First-principles data

CuAuBa2As2 in P-6m2; PET-MAD-S 1.6 (machine-learned potential); Hill-averaged shear modulus G_H: 30.46 GPa; Young's modulus (Voigt–Reuss–Hill average): 76.98 GPa; elastic stiffness constant C11: 107.2 GPa; elastic stiffness constant C12: 36.98 GPa; elastic stiffness constant C13: 33.73 GPa; elastic stiffness constant C33: 74.02 GPa
NiPdCo2 in P-6m2; PET-OMat-S (machine-learned potential); Hill-averaged shear modulus G_H: 77.68 GPa; Young's modulus (Voigt–Reuss–Hill average): 204.2 GPa; elastic stiffness constant C11: 305.0 GPa; elastic stiffness constant C12: 140.0 GPa; elastic stiffness constant C13: 109.5 GPa; elastic stiffness constant C33: 323.3 GPa
Sc3MoN4 in P2/c; PET-OMAD-S (machine-learned potential); Hill-averaged shear modulus G_H: 168.3 GPa; Young's modulus (Voigt–Reuss–Hill average): 410.4 GPa; polycrystalline Poisson's ratio ν (Hill average): 0.219; isotropic aggregate V_P: 9.112 km/s; transverse wave speed c_T in a polycrystalline solid: 5.465 km/s; θ_D from the mean sound velocity: 820.4 K
NiCu3Ca4Si8 in C2/m; PET-OMat-S (machine-learned potential); Hill-averaged shear modulus G_H: 28.62 GPa; Young's modulus (Voigt–Reuss–Hill average): 75.40 GPa; maximum zone-centre phonon frequency ω_max of the modelled cell: 355.5 cm⁻¹; mixing enthalpy with respect to P63/mmc CaNiSi2 and P63/mmc CaCuSi2: -5.283 meV/atom; polycrystalline Poisson's ratio ν (Hill average): 0.317; isotropic aggregate V_P: 5.448 km/s
In2Hg4AuLiS8 in Pm; MACE-MPA-0 (machine-learned potential); Hill-averaged shear modulus G_H: 12.79 GPa; Young's modulus (Voigt–Reuss–Hill average): 33.62 GPa; maximum zone-centre phonon frequency ω_max of the modelled cell: 328.0 cm⁻¹; polycrystalline Poisson's ratio ν (Hill average): 0.314; isotropic aggregate V_P: 2.813 km/s; transverse wave speed c_T in a polycrystalline solid: 1.465 km/s
Al3CuMg3Ge2 in P-62m; PET-OMat-S (machine-learned potential); Hill-averaged shear modulus G_H: 33.78 GPa; Young's modulus (Voigt–Reuss–Hill average): 87.17 GPa; elastic stiffness constant C11: 120.7 GPa; elastic stiffness constant C12: 57.45 GPa; elastic stiffness constant C13: 37.88 GPa; elastic stiffness constant C33: 117.8 GPa
Sn2Al3PdMg3 in P-62m; MACE-MPA-0 (machine-learned potential); Hill-averaged shear modulus G_H: 18.34 GPa; Young's modulus (Voigt–Reuss–Hill average): 49.71 GPa; elastic stiffness constant C11: 79.01 GPa; elastic stiffness constant C12: 47.43 GPa; elastic stiffness constant C13: 46.47 GPa; elastic stiffness constant C33: 75.81 GPa
BaHfAs2O8 in C2/m; MACE-MPA-0 (machine-learned potential); Hill-averaged shear modulus G_H: 32.56 GPa; Young's modulus (Voigt–Reuss–Hill average): 80.89 GPa; maximum zone-centre phonon frequency ω_max of the modelled cell: 904.4 cm⁻¹; polycrystalline Poisson's ratio ν (Hill average): 0.242; isotropic aggregate V_P: 4.413 km/s; transverse wave speed c_T in a polycrystalline solid: 2.574 km/s
CdRbSbBr5Cl in P1; r2SCAN; Hill-averaged shear modulus G_H: 4.89 GPa; Young's modulus (Voigt–Reuss–Hill average): 12.99 GPa; mixing enthalpy with respect to P312 RbCdSbCl6 and P312 RbCdSbBr6: -0.767 meV/atom; polycrystalline Poisson's ratio ν (Hill average): 0.329; isotropic aggregate V_P: 2.257 km/s; transverse wave speed c_T in a polycrystalline solid: 1.139 km/s
Cu2NiCo4 in C2/m; PET-OMat-S (machine-learned potential); Hill-averaged shear modulus G_H: 78.18 GPa; Young's modulus (Voigt–Reuss–Hill average): 204.3 GPa; maximum zone-centre phonon frequency ω_max of the modelled cell: 276.1 cm⁻¹; mixing enthalpy with respect to C2/m Co5Cu2 and C2/m Ni5Cu2: 4.198 meV/atom; polycrystalline Poisson's ratio ν (Hill average): 0.307; isotropic aggregate V_P: 5.589 km/s
Fe8Pt6CoPd in P-1; EAM (force field); Hill-averaged shear modulus G_H: 52.82 GPa; Young's modulus (Voigt–Reuss–Hill average): 145.6 GPa; maximum zone-centre phonon frequency ω_max of the modelled cell: 248.3 cm⁻¹; mixing enthalpy with respect to C2/m Fe4Pt3Co and C2/m Fe4Pt3Pd: 1.721 meV/atom; polycrystalline Poisson's ratio ν (Hill average): 0.378; isotropic aggregate V_P: 4.288 km/s
Mo2W4Nb5Ta in I4mm; MACE-MPA-0 (machine-learned potential); Hill-averaged shear modulus G_H: 81.49 GPa; Young's modulus (Voigt–Reuss–Hill average): 222.2 GPa; maximum zone-centre phonon frequency ω_max of the modelled cell: 241.5 cm⁻¹; mixing enthalpy with respect to P4/mmm Ta3W2Mo and P4/mmm Nb3W2Mo: 0.849 meV/atom; polycrystalline Poisson's ratio ν (Hill average): 0.363; isotropic aggregate V_P: 5.443 km/s
RhCo4RuMoTa in Amm2; MACE-MPA-0 (machine-learned potential); Hill-averaged shear modulus G_H: 105.6 GPa; Young's modulus (Voigt–Reuss–Hill average): 275.7 GPa; maximum zone-centre phonon frequency ω_max of the modelled cell: 239.9 cm⁻¹; mixing enthalpy with respect to Amm2 TaMoRuCo5 and Amm2 TaMoRuRh5: 4.476 meV/atom; polycrystalline Poisson's ratio ν (Hill average): 0.305; isotropic aggregate V_P: 5.698 km/s
Sr2Ba2Se3Te in Pmmm; MACE-MPA-0 (machine-learned potential); Hill-averaged shear modulus G_H: 23.47 GPa; Young's modulus (Voigt–Reuss–Hill average): 58.56 GPa; maximum zone-centre phonon frequency ω_max of the modelled cell: 137.4 cm⁻¹; mixing enthalpy with respect to Pmmm Ba4Se3Te and Pmmm Sr4Se3Te: 30.64 meV/atom; polycrystalline Poisson's ratio ν (Hill average): 0.247; isotropic aggregate V_P: 3.876 km/s
rock-salt BaTe in Fm-3m; HSEsol+SOC; Hill-averaged shear modulus G_H: 18.58 GPa; Young's modulus (Voigt–Reuss–Hill average): 46.89 GPa; elastic stiffness constant C11: 79.10 GPa; elastic stiffness constant C12: 9.60 GPa; elastic stiffness constant C44: 11.89 GPa; polycrystalline Poisson's ratio ν (Hill average): 0.262
CuHg3Co4S8 in R-3m; PET-OMat-S (machine-learned potential); Hill-averaged shear modulus G_H: 23.74 GPa; Young's modulus (Voigt–Reuss–Hill average): 64.46 GPa; elastic stiffness constant C11: 114.4 GPa; elastic stiffness constant C12: 46.16 GPa; elastic stiffness constant C13: 46.09 GPa; elastic stiffness constant C33: 188.0 GPa
AlGa3Ge2O10 in Cm; MACE-MPA-0+D3(BJ) (machine-learned potential); Hill-averaged shear modulus G_H: 78.16 GPa; Young's modulus (Voigt–Reuss–Hill average): 205.1 GPa; maximum zone-centre phonon frequency ω_max of the modelled cell: 835.0 cm⁻¹; mixing enthalpy with respect to Cmcm Ga2GeO5 and Cmcm Al2GeO5: 4.941 meV/atom; polycrystalline Poisson's ratio ν (Hill average): 0.312; isotropic aggregate V_P: 7.366 km/s
Pt4W in I4/m; PET-MAD-S 1.6 (machine-learned potential); Hill-averaged shear modulus G_H: 110.4 GPa; Young's modulus (Voigt–Reuss–Hill average): 289.9 GPa; elastic stiffness constant C11: 386.9 GPa; elastic stiffness constant C12: 178.5 GPa; elastic stiffness constant C13: 204.9 GPa; elastic stiffness constant C33: 370.0 GPa
MoVF6 in R-3; PBEsol; Hill-averaged shear modulus G_H: 26.56 GPa; Young's modulus (Voigt–Reuss–Hill average): 59.69 GPa; elastic stiffness constant C11: 54.73 GPa; elastic stiffness constant C12: -9.28 GPa; elastic stiffness constant C13: 26.91 GPa; elastic stiffness constant C33: 76.33 GPa
Ni10PtPdFe4 in P2/m; MACE-MPA-0 (machine-learned potential); Hill-averaged shear modulus G_H: 95.37 GPa; Young's modulus (Voigt–Reuss–Hill average): 247.9 GPa; maximum zone-centre phonon frequency ω_max of the modelled cell: 260.8 cm⁻¹; mixing enthalpy with respect to Pbam Fe2PdNi5 and Pbam Fe2PtNi5: 0.118 meV/atom; polycrystalline Poisson's ratio ν (Hill average): 0.300; isotropic aggregate V_P: 5.848 km/s
Sc3As2S in Immm; PET-MAD-S 1.6 (machine-learned potential); Hill-averaged shear modulus G_H: 58.70 GPa; Young's modulus (Voigt–Reuss–Hill average): 143.3 GPa; polycrystalline Poisson's ratio ν (Hill average): 0.220; isotropic aggregate V_P: 6.051 km/s; transverse wave speed c_T in a polycrystalline solid: 3.624 km/s; θ_D from the mean sound velocity: 442.7 K
Mn6In3GaAl2 in Cm; MACE-MPA-0 (machine-learned potential) (remark: doubtful: it relaxed to a cell whose proportions differ from the given one's by over 8%); Hill-averaged shear modulus G_H: 34.60 GPa; Young's modulus (Voigt–Reuss–Hill average): 92.41 GPa; maximum zone-centre phonon frequency ω_max of the modelled cell: 279.2 cm⁻¹; mixing enthalpy with respect to Cmmm Mn3Ga2Al and Cmmm Mn3In2Al: 18.11 meV/atom; polycrystalline Poisson's ratio ν (Hill average): 0.336; isotropic aggregate V_P: 4.429 km/s
Ga2In5P6As in Cm; PBEsol; Hill-averaged shear modulus G_H: 35.68 GPa; Young's modulus (Voigt–Reuss–Hill average): 91.32 GPa; polycrystalline Poisson's ratio ν (Hill average): 0.280; Vickers hardness H_V from an empirical formula: 5.388 GPa
TlK2Br3 in Immm; MACE-MPA-0 (machine-learned potential); Hill-averaged shear modulus G_H: 5.90 GPa; Young's modulus (Voigt–Reuss–Hill average): 15.61 GPa; polycrystalline Poisson's ratio ν (Hill average): 0.322; isotropic aggregate V_P: 2.437 km/s; transverse wave speed c_T in a polycrystalline solid: 1.248 km/s; θ_D from the mean sound velocity: 123.6 K
ZrICl in C2/m; rVV10; Hill-averaged shear modulus G_H: 18.64 GPa; Young's modulus (Voigt–Reuss–Hill average): 47.02 GPa; polycrystalline Poisson's ratio ν (Hill average): 0.261
InGaAl6N8 in P3m1; PET-OMat-S (machine-learned potential); Hill-averaged shear modulus G_H: 106.2 GPa; Young's modulus (Voigt–Reuss–Hill average): 265.5 GPa; elastic stiffness constant C11: 330.2 GPa; elastic stiffness constant C12: 115.8 GPa; elastic stiffness constant C13: 90.30 GPa; elastic stiffness constant C33: 342.4 GPa
ordered WS1.5Te0.5 in R3m; r2SCAN+D3(BJ); Hill-averaged shear modulus G_H: 39.59 GPa; Young's modulus (Voigt–Reuss–Hill average): 96.74 GPa; elastic stiffness constant C11: 226.4 GPa; elastic stiffness constant C12: 47.62 GPa; elastic stiffness constant C13: 13.70 GPa; elastic stiffness constant C33: 52.22 GPa
Al4V8CN3 in P-3m1; SevenNet-0 (machine-learned potential); Hill-averaged shear modulus G_H: 43.10 GPa; Young's modulus (Voigt–Reuss–Hill average): 120.5 GPa; elastic stiffness constant C11: 266.7 GPa; elastic stiffness constant C12: 163.9 GPa; elastic stiffness constant C13: 158.4 GPa; elastic stiffness constant C33: 280.9 GPa
WNb2CN2 in P-6m2; PET-MAD-S 1.6 (machine-learned potential); Hill-averaged shear modulus G_H: 174.9 GPa; Young's modulus (Voigt–Reuss–Hill average): 432.4 GPa; elastic stiffness constant C11: 509.2 GPa; elastic stiffness constant C12: 187.4 GPa; elastic stiffness constant C13: 106.0 GPa; elastic stiffness constant C33: 638.7 GPa
Y3Si in Pnma; SevenNet-l3i5 (machine-learned potential); Hill-averaged shear modulus G_H: 19.72 GPa; Young's modulus (Voigt–Reuss–Hill average): 53.01 GPa; polycrystalline Poisson's ratio ν (Hill average): 0.344; isotropic aggregate V_P: 4.317 km/s; transverse wave speed c_T in a polycrystalline solid: 2.106 km/s; θ_D from the mean sound velocity: 233.3 K
BiLuO4 in P21/c; PBEsol; Hill-averaged shear modulus G_H: 54.06 GPa; Young's modulus (Voigt–Reuss–Hill average): 141.4 GPa; polycrystalline Poisson's ratio ν (Hill average): 0.308; isotropic aggregate V_P: 4.509 km/s; transverse wave speed c_T in a polycrystalline solid: 2.377 km/s
In8Te2Se3S3 in Cm; SevenNet-l3i5+D3(BJ) (machine-learned potential); Hill-averaged shear modulus G_H: 9.89 GPa; Young's modulus (Voigt–Reuss–Hill average): 26.22 GPa; polycrystalline Poisson's ratio ν (Hill average): 0.326